formula  system  method  remark  specific resistance added to the clean boundary's [fΩ m²]  specific resistance [fΩ m²]  mean electron reflection probability [%]  Landauer conductance per area [×10¹⁵ S/m²]
F at the Σ3 STGB (boundary plane (111), tilt axis [1-10]) in bcc Mo  interstitial segregant, 1.45 atoms/nm² of boundary  r²SCAN + Landauer transport  this method missed its lab check on pure metals' clean boundaries; may not be converged  0.039  0.824  49.9  0.6058
F interstitial at the Σ3 (111)[1-10] symmetric tilt grain boundary of CsCl-type NiAl  7.04 at/nm² of solute  LAK + Landauer transport  the same calculation in r2SCAN missed its lab check on pure metals' clean boundaries; the solute changed the boundary's structure; may not be converged  1.06  1.78  65.7  0.3698
cobalt-containing Σ = 3 (111)[1-10] symmetrical tilt (coherent twin) boundary in face-centred cubic Cu  sitting substitutionally on Cu positions, solute excess counted as 1.51 solute atoms per nm²  PBEsol + Landauer transport  the same calculation in r2SCAN missed its lab check on pure metals' clean boundaries; the solute hardly binds there; the solute's site lies off the boundary plane; the functionals differ widely on the added resistance; what a magnetic solute adds depends strongly on the functional; may not be converged  0.132  0.158  15.0  0.9476
Sn at the Σ7 (21-30)[0001] symmetric tilt grain boundary in hcp Ru  sitting substitutionally on Ru positions, solute excess counted as 1.64 solute atoms per nm²  r²SCAN + Landauer transport  this method missed its lab check on pure metals' clean boundaries; may not be converged  0.173  0.749  52.3  0.6992